Task: estimate the HSE06 hybrid DFT result for a F–B defect pair (F_N–B_Ga) in wurtzite gallium mononitride in P6₃mc (charge +1, spin 1/2, about C1 symmetry, nucleus: Ga with 4 N at 1.93 to 1.96 Å, 3.15 Å from the atom with the most spin) (remark: this charge is never the stable one).
Answer: C_Q(⁶⁹Ga) 3.24 MHz, η_Q 0.72, Voronoi spin population of the atom 0.011 electrons, site-projected net spin of s character (PAW sphere) 0.004 electrons, p-projected spin magnetization within the atom's PAW sphere 0.004 electrons and integrated d spin density inside the atomic PAW sphere 0.002 electrons